rev-vdW-DF2 gives Zr(N(CH3)2)4 adsorbed on Al-terminated D023-ZrAl3(110) a shortest interfacial Zr–Al bond, adsorbate Zr to surface Al of 3.18 Å, a nearest-neighbor distance from adsorbate Zr to surface Zr of 3.40 Å, a shortest interfacial N–Al bond, adsorbate N to surface Al of 1.96 Å, a longest zirconium-nitrogen bond length in the adsorbate of 2.48 Å and a longest carbon-nitrogen bond length in the adsorbate of 1.48 Å.
HSE06 ΔSCF on r2SCAN geometries predicts that Y on La's site next to interstitial O in hexagonal La2O3 (space group P-3m1) (charge 0, on the O site with 6 La at 2.73 Å, atom: Y with 7 O at 2.21 to 3.06 Å, part of the defect) (remark: such values missed their lab check, which had only other elements) has an Y 3d BE shift referenced to the yttrium-on-lanthanum defect with charge 0 of -0.13 eV.